Calculations on monoclinic LaMnO4 in P21/c, #14 with r²SCAN+U yield an ω_max of 905 cm^-1, an ωLO,max at Γ of 891 cm^-1, an average phonon frequency ⟨ω⟩ of 354 cm^-1, a Debye temperature θD from the average phonon frequency of 680 K, a width of the widest forbidden frequency range between phonon bands of 290 cm^-1 and a vibrational zero-point energy of 65.9 meV per atom.
With r²SCAN + SOC, we obtain for beta′-arsenic(III) telluride (remark: The undoped crystal's own electrons and holes change the coefficient by 10 μV/K or more up to 10¹⁹ per cm³ at 600 K and up to 10²⁰ at 900 K, and the second set's often at heavier doping and lower temperature too. Those values, of which some even have their sign reversed, hang on the gap, and on giving electrons and holes the same relaxation time. r2SCAN usually makes a gap too narrow. In the DFT code and without spin-orbit coupling, HSE06 gives these bands a gap of 0.62 eV) an intrinsic conductivity per unit relaxation time (σ/τ) along the best-conducting principal axis at room temperature of 0.015 ×10¹⁸ per Ω m s, an intrinsic conductivity per unit relaxation time (σ/τ) along the best-conducting principal axis at T = 600 K of 0.73 ×10¹⁸ per Ω m s, an intrinsic conductivity per unit relaxation time (σ/τ) along the best-conducting principal axis at T = 900 K of 3.5 ×10¹⁸ per Ω m s, an undoped σ/τ along the second-best conducting axis at room temperature of 0.011 ×10¹⁸ per Ω m s, an undoped σ/τ along the second-best conducting axis at 600 K of 0.53 ×10¹⁸ per Ω m s and an undoped σ/τ along the second-best conducting axis at 900 K of 2.6 ×10¹⁸ per Ω m s.
In experiments on BaMnO3 (β, hexagonal, P63/mmc), the density is 6.07 g/cm³ (pycnometry). With r²SCAN+U, we obtain for low-temperature 2H-barium manganese trioxide an energy above the hull (EAH) of 0.0 meV per atom and a density ρ of 5.79 g cm⁻³.
Calculations on tetragonal Sr2MgF6 in I4/mmm, #139 with DFT (r2SCAN) yield a volume per atom of 13.3 Å³/atom.
Calculations on langasite-type Ca3Al3NbSi2O14 with DFT (r2SCAN) (remark: signs depend on the cell's orientation) yield a second harmonic generation (SHG) coefficient d11 of -0.82 pm/V.
With hybrid DFT (HSE06), we obtain for Ca3PCl3 in Pm-3m an electronic dielectric constant of 3.87, a refractive index n of 1.97, a double refraction of 0.000, a below-gap reflectance of 0.106 and a high-frequency polarizability α∞ of 21.1 Å³ per formula unit.
Calculations on electron carriers in monoclinic In2GeSe4 in C2/m, #12 with r²SCAN + SOC (remark: The undoped crystal's own electrons and holes change the coefficient by 10 μV/K or more up to 10¹⁹ per cm³ at 600 K and up to 10²⁰ at 900 K, and the second set's often at heavier doping and lower temperature too. Those values hang on the gap, and on giving electrons and holes the same relaxation time. r2SCAN usually makes a gap too narrow. HSE06 gives these bands a gap of 0.56 eV) yield a maximum power factor divided by relaxation time at room temperature of 10 ×10¹⁰ W/(m K² s), a maximum power factor divided by relaxation time at 600 K of 30 ×10¹⁰ W/(m K² s) and a maximum power factor divided by relaxation time at 900 K of 50 ×10¹⁰ W/(m K² s).
Calculations on the hafnium 4f core state in tetragonal Sc2HfIr3 in P4/mmm, #123 (reference: hafnium, in space group 194) with DFT (r2SCAN) yield a Fermi-referenced EB of 14.88 eV, a core-level shift (CLS) of 0.68 eV, an initial-state component of the XPS chemical shift of 0.39 eV and a final-state contribution to the core-level shift of 0.30 eV.
Calculations on orthorhombic Fe2NiPt3 in Cmmm, #65 with DFT (PBEsol) yield a spin-resolved plasma frequency (majority channel) of 5.3 eV, a Fermi-level DOS of majority-spin electrons of 0.21 per eV per atom, a majority-spin electron–phonon coupling constant λ of 0.15, a spin-resolved λtr for the majority channel of 0.13, a plasma frequency of the minority-spin carriers of 2.4 eV and a minority-spin DOS at EF of 0.62 per eV per atom.
Calculations on orthorhombic Zn2VN3 in Cmc21, #36 with DFT (r2SCAN) yield an average phonon frequency of the Zn atoms of 172 cm^-1, an average phonon frequency of the V atoms of 366 cm^-1 and an average phonon frequency of the N atoms of 535 cm^-1.
With HSE06 + SOC, we obtain for Ba2Ag2SbP in P-6m2 an undoped electrical conductivity over relaxation time along the a axis at room temperature of 0.0018 ×10¹⁸ per Ω m s, an undoped electrical conductivity over relaxation time along the a axis at 600 K of 0.20 ×10¹⁸ per Ω m s, an undoped electrical conductivity over relaxation time along the a axis at 900 K of 1.3 ×10¹⁸ per Ω m s, an undoped electrical conductivity over relaxation time along the c axis at room temperature of 0.00027 ×10¹⁸ per Ω m s, an undoped electrical conductivity over relaxation time along the c axis at 600 K of 0.028 ×10¹⁸ per Ω m s and an undoped electrical conductivity over relaxation time along the c axis at 900 K of 0.15 ×10¹⁸ per Ω m s.
With DFT (r2SCAN), we obtain for Y2Ge2O7 in C2/m (remark: without LO-TO splitting) a highest Γ-point phonon frequency of 963 cm^-1.
With r²SCAN + SOC, we obtain for hexagonal Sr3Ca3As4P2 in P-62m, #189 (remark: The undoped crystal's own electrons and holes change the coefficient by 10 μV/K or more up to 10¹⁹ per cm³ at 600 K and up to 10²⁰ at 900 K, and the second set's often at heavier doping and lower temperature too. Those values, of which some even have their sign reversed, hang on the gap, and on giving electrons and holes the same relaxation time. r2SCAN usually makes a gap too narrow. HSE06 gives these bands a gap of 0.65 eV) an intrinsic thermopower at room temperature of -309 μV/K, an intrinsic thermopower at 600 K of -211 μV/K and an intrinsic thermopower at 900 K of -179 μV/K.
Calculations on hole transport in monoclinic Zn2VO3(PO4) in Cm, #8 with r²SCAN + SOC yield a Seebeck coefficient α for a doping density of 1e+18/cm³ at 900 K of 745 μV/K, a Seebeck coefficient α for a doping density of 1e+19/cm³ at 900 K of 546 μV/K, a Seebeck coefficient α for a doping density of 1e+20/cm³ at 900 K of 350 μV/K and a Seebeck coefficient α for a doping density of 1e+21/cm³ at 900 K of 171 μV/K.
Calculations on rhombohedral Cs2Ti(IO3)6 in R-3, #148 (at 300 K) with DFT (r2SCAN) yield a phononic part of the thermal conductivity of 1.0 W/(m·K), a κL (isotopically pure) of 1.0 W/(m·K), a lattice thermal conductivity at a grain size of 100 nm of 0.90 W/(m·K), a lattice thermal diffusivity of 0.54 mm²/s, a heat capacity at constant volume (Cv) of 1.90 MJ/(m³ K) and an anharmonic phonon line width in % of frequency (heat-capacity-weighted average) of 3.7.
Calculations on Be5Te3Se2 in I-4m2 with DFT (r2SCAN) (remark: without LO-TO splitting) yield a highest Γ-point phonon frequency of 561 cm^-1.